DFT results

When an O atom (bonded to 2 Ga and 1 Zn; 2.88 Å from the defect) at an O vacancy holding one H (charge -1; as H on metal; the missing O was bonded to 2 In and 2 Zn; nearest metals Zn at 1.7 Å, Zn at 1.9 Å, In at 2.4 Å, Zn at 2.5 Å and Ga at 3.2 Å) in amorphous phase of In-Ga-Zn-O with 3:1:1 cation stoichiometry is calculated with HSE06 on r2SCAN geometries (remark: such values missed their lab check; a learned potential made the glass; it may ionize in a larger cell; metals trap two of the electrons, and in HSE06 such forms are almost never as stable as charge +1; includes a lasting rearrangement of the glass), the quadrupole coupling C_Q of ¹⁷O is 4.56 MHz.

When an O atom (bonded to 3 Ga; 2.41 Å from the defect) at an O vacancy holding one H (charge -1; as H on metal; the missing O was bonded to 3 Ga; nearest metals Ga at 1.5 Å, Ga at 1.7 Å, Ga at 2.0 Å, Ga at 3.1 Å and Ga at 3.3 Å) in Ga2O3 (amorphous) is calculated with r²SCAN (remark: such values missed their lab check; a learned potential made the glass; metals trap two of the electrons; the sign means little, as η is near 1), the quadrupole coupling C_Q of ¹⁷O is 4.10 MHz and the field-gradient asymmetry η is 0.90.

When an O atom (bonded to 4 In at 2.11 to 2.21 Å) in amorphous phase of In-Ga-Zn-O with 4:1:1 cation stoichiometry (defect-free, quenched sample 5) is calculated with LAK on r2SCAN geometries (remark: such values missed their lab check; a learned potential made the glass), the quadrupole coupling C_Q of ¹⁷O is 2.06 MHz.

When an O atom (bonded to 2 Ga and 1 Zn at 1.83 to 2.13 Å) in amorphous Ga-Zn oxide (Ga:Zn = 2:1) (defect-free, quenched sample 3) is calculated with r2SCAN with semicore states (remark: such values missed their lab check; a learned potential made the glass; the sign means little, as η is near 1), the quadrupole coupling C_Q of ¹⁷O is -4.80 MHz.

When an O atom (bonded to 1 In and 2 Zn at 1.91 to 2.14 Å) in amorphous indium zinc oxide with an atomic In:Zn ratio of 2:1 (defect-free, quenched sample 3) is calculated with r2SCAN with semicore states (remark: such values missed their lab check; a learned potential made the glass), the quadrupole coupling C_Q of ¹⁷O is 2.41 MHz.

We ran r²SCAN on an O atom (bonded to 3 Ga; 3.57 Å from the defect) at an O vacancy (charge +2; the missing O was bonded to 3 Ga; nearest metals Ga at 2.0 Å, Ga at 2.2 Å, Ga at 2.2 Å, Ga at 3.1 Å and Ga at 3.6 Å) in amorphous gallium zinc oxide with an atomic Ga:Zn ratio of 5:1 (remark: such values missed their lab check; a learned potential made the glass) and found that its quadrupole coupling C_Q of ¹⁷O is 5.82 MHz and its field-gradient asymmetry η is 0.19.

When an O atom (bonded to 1 In and 2 Ga; 2.00 Å from the defect) at interstitial H (charge +1; as a hydroxyl; nearest metals Zn at 2.3 Å, Ga at 2.5 Å, Ga at 2.6 Å, Zn at 2.7 Å and Ga at 3.1 Å) in amorphous In-Ga-Zn oxide (In:Ga:Zn = 1:3:6) is calculated with LAK on r2SCAN geometries (remark: such values missed their lab check; a learned potential made the glass), the quadrupole coupling C_Q of ¹⁷O is 3.78 MHz.

When an O atom (bonded to 2 Ga and 1 Zn; 3.48 Å from the defect) at an O vacancy holding one H (charge +1; as H on metal; the missing O was bonded to 2 Ga and 2 Zn; nearest metals Zn at 1.7 Å, Ga at 1.9 Å, Ga at 2.3 Å, Zn at 2.4 Å and Ga at 3.4 Å) in amorphous phase of In-Ga-Zn-O with 1:3:2 cation stoichiometry is calculated with r²SCAN (remark: such values missed their lab check; a learned potential made the glass), the quadrupole coupling C_Q of ¹⁷O is 3.25 MHz and the field-gradient asymmetry η is 0.79.

We ran r²SCAN on an O atom (bonded to 1 In, 1 Ga and 1 Zn; 2.58 Å from the defect) at an O vacancy holding one H (charge -1; as H on metal; the missing O was bonded to 1 In, 2 Ga and 1 Zn; nearest metals Zn at 1.6 Å, Ga at 2.0 Å, Ga at 2.1 Å, In at 2.5 Å and Ga at 2.9 Å) in amorphous In-Ga-Zn oxide (In:Ga:Zn = 2:3:1) (remark: such values missed their lab check; a learned potential made the glass; it may ionize in a larger cell; metals trap two of the electrons, and in HSE06 such forms are almost never as stable as charge +1) and found that its quadrupole coupling C_Q of ¹⁷O is 5.68 MHz and its field-gradient asymmetry η is 0.69.

When an O atom (bonded to 3 In and 1 Ga; 2.50 Å from the defect) at an O vacancy holding one H (charge -1; as H on metal; the missing O was bonded to 2 In and 1 Ga; nearest metals Ga at 1.9 Å, In at 2.3 Å, In at 2.3 Å, In at 3.3 Å and In at 3.5 Å) in amorphous phase of In-Ga-Zn-O with 3:2:1 cation stoichiometry is calculated with r²SCAN (remark: such values missed their lab check; a learned potential made the glass; it may ionize in a larger cell; metals trap two of the electrons, and in HSE06 such forms are almost never as stable as charge +1), the quadrupole coupling C_Q of ¹⁷O is 3.32 MHz and the field-gradient asymmetry η is 0.06.

We ran LAK on r2SCAN geometries on an O atom (bonded to 3 In and 1 Zn; 2.94 Å from the defect) at an O vacancy (charge 0; the missing O was bonded to 1 In and 2 Zn; nearest metals Zn at 1.6 Å, Zn at 1.6 Å, In at 1.8 Å, In at 3.1 Å and In at 3.6 Å) in amorphous In-Zn oxide (In:Zn = 5:1) (remark: such values missed their lab check; a learned potential made the glass) and found that its quadrupole coupling C_Q of ¹⁷O is 1.94 MHz.

We ran r²SCAN on an O atom (bonded to 2 In and 2 Zn; 3.69 Å from the defect) at an O vacancy with one H 3.6 Å away (charge -1; as H on metal; the missing O was bonded to 1 In and 3 Zn; the metals nearest to the vacant site are In at 2.0 Å, Zn at 2.1 Å, In at 2.4 Å, In at 2.6 Å and Zn at 3.1 Å) in amorphous In-Zn oxide (In:Zn = 1:1) (remark: such values missed their lab check; a learned potential made the glass; it may ionize in a larger cell; metals trap two of the electrons, and in HSE06 such forms are almost never as stable as charge +1) and found that its quadrupole coupling C_Q of ¹⁷O is 1.55 MHz and its field-gradient asymmetry η is 0.16.

We ran HSE06 on r2SCAN geometries on an O atom (bonded to 1 In, 1 Ga and 1 Zn; to 1 In, 1 Ga and 2 Zn without the defect; 3.36 Å from the defect) at an O vacancy (charge +2; the missing O was bonded to 2 In and 1 Zn; nearest metals Zn at 2.3 Å, In at 2.3 Å, In at 2.8 Å, In at 3.1 Å and In at 3.2 Å) in amorphous phase of In-Ga-Zn-O with 2:1:3 cation stoichiometry (remark: such values missed their lab check; a learned potential made the glass) and found that its quadrupole coupling C_Q of ¹⁷O is 4.90 MHz.

We ran HSE06 on r2SCAN geometries on an O atom (bonded to 2 In and 2 Ga; 3.64 Å from the defect) at interstitial H (charge +1; as a hydroxyl; nearest metals Ga at 2.3 Å, Ga at 2.4 Å, In at 2.5 Å, Ga at 3.0 Å and In at 3.0 Å) in amorphous indium gallium oxide with an atomic In:Ga ratio of 1:2 (remark: such values missed their lab check; a learned potential made the glass) and found that its quadrupole coupling C_Q of ¹⁷O is -2.07 MHz.

When an O atom (neighbours Zn at 1.91 Å (which has 4 O), Zn at 1.97 Å (4 O), In at 2.20 Å (4 O), In at 2.33 Å (4 O); 2.63 Å from the defect) at an O vacancy with one H 2.5 Å away (charge -1; as H on metal; the missing O was bonded to 3 In and 1 Zn; the metals nearest to the vacant site are In at 1.6 Å, In at 1.8 Å, Zn at 2.7 Å, In at 2.7 Å and In at 3.3 Å) in amorphous phase of In-Ga-Zn-O with 5:1:3 cation stoichiometry is calculated with HSE06 on r2SCAN geometries (remark: such values missed their lab check; a learned potential made the glass; metals trap two of the electrons, and in HSE06 such forms are almost never as stable as charge +1), the quadrupole coupling C_Q of ¹⁷O is 2.97 MHz and the field-gradient asymmetry η is 0.63.

When an O atom (bonded to 2 Ga and 2 Zn; to 2 Ga and 1 Zn without the defect; 3.07 Å from the defect) at an O vacancy with one H 4.2 Å away (charge -1; as H on metal; the missing O was bonded to 1 In and 3 Zn; the metals nearest to the vacant site are Ga at 1.5 Å, In at 1.8 Å, Zn at 2.5 Å, Zn at 2.6 Å and Zn at 3.3 Å) in amorphous phase of In-Ga-Zn-O with 1:1:4 cation stoichiometry is calculated with r²SCAN (remark: such values missed their lab check; a learned potential made the glass; metals trap two of the electrons, and in HSE06 such forms are almost never as stable as charge +1), the quadrupole coupling C_Q of ¹⁷O is -2.97 MHz and the field-gradient asymmetry η is 0.34.

When an O atom (bonded to 2 In and 2 Zn; 3.05 Å from the defect) at interstitial H (charge -1; as a hydroxyl; nearest metals In at 2.6 Å, In at 2.6 Å, In at 2.6 Å, Ga at 2.7 Å and Zn at 2.9 Å) in amorphous phase of In-Ga-Zn-O with 5:1:6 cation stoichiometry is calculated with HSE06 on r2SCAN geometries (remark: such values missed their lab check; a learned potential made the glass; it may ionize in a larger cell; metals trap two of the electrons, and in HSE06 such forms are almost never as stable as charge +1; includes a lasting rearrangement of the glass), the quadrupole coupling C_Q of ¹⁷O is 2.93 MHz.

When an O atom (bonded to 3 Ga; 3.52 Å from the defect) at interstitial H (charge -1; as a hydroxyl; nearest metals Ga at 2.3 Å, Ga at 2.8 Å, Ga at 2.8 Å, Ga at 2.8 Å and Ga at 3.2 Å) in amorphous indium gallium oxide with an atomic In:Ga ratio of 1:5 is calculated with r²SCAN (remark: such values missed their lab check; a learned potential made the glass; the structure isn't a minimum in HSE06; metals trap two of the electrons, and in HSE06 such forms are almost never as stable as charge +1), the quadrupole coupling C_Q of ¹⁷O is 5.58 MHz and the field-gradient asymmetry η is 0.52.

When an O atom (bonded to 2 In and 1 Ga at 1.80 to 2.11 Å) in amorphous indium gallium oxide with an atomic In:Ga ratio of 2:1 (defect-free, quenched sample 6) is calculated with LAK on r2SCAN geometries (remark: such values missed their lab check; a learned potential made the glass), the quadrupole coupling C_Q of ¹⁷O is 5.15 MHz.

When an O atom (bonded to 2 Ga and 1 Zn; 3.48 Å from the defect) at interstitial H (charge +1; as a hydroxyl; nearest metals Ga at 2.3 Å, Ga at 2.6 Å, In at 2.7 Å, Zn at 3.0 Å and Ga at 3.2 Å) in amorphous phase of In-Ga-Zn-O with 1:4:1 cation stoichiometry is calculated with r²SCAN (remark: such values missed their lab check; a learned potential made the glass), the quadrupole coupling C_Q of ¹⁷O is 4.90 MHz and the field-gradient asymmetry η is 0.35.

When an O atom (bonded to 4 Zn at 1.90 to 2.10 Å) in amorphous In-Zn oxide (In:Zn = 1:2) (defect-free, quenched sample 5) is calculated with r2SCAN with semicore states (remark: such values missed their lab check; a learned potential made the glass), the quadrupole coupling C_Q of ¹⁷O is 1.83 MHz.

We ran r²SCAN on an O atom (bonded to 1 Ga and 2 Zn; to 1 Ga and 3 Zn without the defect; 2.79 Å from the defect) at an O vacancy with one H 3.9 Å away (charge -1; as H on metal; the missing O was bonded to 4 Zn; the metals nearest to the vacant site are Zn at 1.6 Å, Zn at 1.8 Å, Zn at 1.9 Å, Zn at 2.1 Å and Zn at 2.9 Å) in amorphous gallium zinc oxide with an atomic Ga:Zn ratio of 1:2 (remark: such values missed their lab check; a learned potential made the glass; it may ionize in a larger cell; metals trap two of the electrons, and in HSE06 such forms are almost never as stable as charge +1) and found that its quadrupole coupling C_Q of ¹⁷O is 4.27 MHz and its field-gradient asymmetry η is 0.20.

We ran HSE06 on r2SCAN geometries on an O atom (bonded to 4 In; 3.44 Å from the defect) at an O vacancy (charge 0; the missing O was bonded to 4 In; nearest metals In at 1.7 Å, In at 2.3 Å, In at 2.6 Å, In at 2.7 Å and Ga at 2.9 Å) in amorphous indium gallium oxide with an atomic In:Ga ratio of 3:1 (remark: such values missed their lab check; a learned potential made the glass; it may ionize in a larger cell) and found that its quadrupole coupling C_Q of ¹⁷O is -3.21 MHz.

When an O atom (bonded to 2 In and 1 Ga; to 3 In and 1 Ga without the defect; 3.12 Å from the defect) at interstitial H (charge -1; as a hydroxyl; nearest metals Ga at 2.2 Å, Zn at 2.3 Å, In at 2.4 Å, In at 3.0 Å and In at 3.0 Å) in amorphous phase of In-Ga-Zn-O with 2:1:1 cation stoichiometry is calculated with LAK on r2SCAN geometries (remark: such values missed their lab check; a learned potential made the glass; it may ionize in a larger cell; metals trap two of the electrons, and in HSE06 such forms are almost never as stable as charge +1; the sign means little, as η is near 1), the quadrupole coupling C_Q of ¹⁷O is -4.00 MHz.

We ran r²SCAN on an O atom (bonded to 2 In and 2 Ga; 2.72 Å from the defect) at an O vacancy (charge 0; the missing O was bonded to 1 In and 2 Ga; nearest metals Ga at 1.6 Å, In at 1.9 Å, Ga at 2.4 Å, Zn at 2.8 Å and In at 3.6 Å) in amorphous phase of In-Ga-Zn-O with 1:2:1 cation stoichiometry (remark: such values missed their lab check; a learned potential made the glass) and found that its quadrupole coupling C_Q of ¹⁷O is -2.02 MHz and its field-gradient asymmetry η is 0.68.

When an O atom (bonded to 3 In at 2.10 to 2.11 Å) in amorphous In2O3 (defect-free, quenched sample 7) is calculated with r2SCAN with semicore states (remark: such values missed their lab check; a learned potential made the glass), the quadrupole coupling C_Q of ¹⁷O is 4.29 MHz.

We ran LAK on r2SCAN geometries on an O atom (bonded to 1 In and 3 Zn; 3.01 Å from the defect) at interstitial H (charge -1; as a hydroxyl; nearest metals Zn at 2.4 Å, Zn at 2.9 Å, In at 2.9 Å, Zn at 2.9 Å and In at 3.0 Å) in amorphous In-Zn oxide (In:Zn = 1:3) (remark: such values missed their lab check; a learned potential made the glass; it may ionize in a larger cell; metals trap two of the electrons, and in HSE06 such forms are almost never as stable as charge +1; includes a lasting rearrangement of the glass) and found that its quadrupole coupling C_Q of ¹⁷O is -2.58 MHz.

When an O atom (bonded to 3 Zn; 3.59 Å from the defect) at interstitial H (charge -1; as a hydroxyl; nearest metals Zn at 2.5 Å, Zn at 2.5 Å, Zn at 3.3 Å, Zn at 3.4 Å and Zn at 3.6 Å) in amorphous Ga-Zn oxide (Ga:Zn = 1:5) is calculated with HSE06 on r2SCAN geometries (remark: such values missed their lab check; a learned potential made the glass; it may ionize in a larger cell; metals trap two of the electrons, and in HSE06 such forms are almost never as stable as charge +1), the quadrupole coupling C_Q of ¹⁷O is 4.89 MHz.

When an O atom (bonded to 1 Ga and 2 Zn; 3.51 Å from the defect) at an O vacancy (charge +2; the missing O was bonded to 2 Ga and 1 Zn; nearest metals Ga at 2.7 Å, Ga at 3.2 Å, Ga at 3.3 Å, Zn at 3.4 Å and Ga at 3.5 Å) in amorphous gallium zinc oxide with an atomic Ga:Zn ratio of 1:1 is calculated with r²SCAN (remark: such values missed their lab check; a learned potential made the glass; includes a lasting rearrangement of the glass), the quadrupole coupling C_Q of ¹⁷O is 4.30 MHz and the field-gradient asymmetry η is 0.51.

When an O atom (bonded to 1 In, 1 Ga and 2 Zn; 2.95 Å from the defect) at an O vacancy holding two H (charge 0; as two H on metals; the missing O was bonded to 3 In and 1 Zn; nearest metals In at 2.0 Å, Zn at 2.1 Å, In at 2.2 Å, In at 2.3 Å and Zn at 3.6 Å) in amorphous phase of In-Ga-Zn-O with 2:1:2 cation stoichiometry is calculated with r²SCAN (remark: such values missed their lab check; a learned potential made the glass), the quadrupole coupling C_Q of ¹⁷O is -2.54 MHz and the field-gradient asymmetry η is 0.50.